CuRh2W in I4/mmm, No. 139 / HSE06 / calculated bandgap energy: 0.00 eV